A B–S defect pair ($\mathrm{B_{Si}}$–$\mathrm{S_{Si}}$) in diamond cubic Si (charge 0, spin 1/2, about C3v symmetry, nucleus: Si with 4 Si at 2.36 Å, 9.33 Å from the atom with the most spin, mean of 3 alike) was studied in r2SCAN on HSE06 geometries (remark: probably depends on the cell's size), where its spin-up minus spin-down electron count in the atom's Voronoi cell equals 0.004 electrons.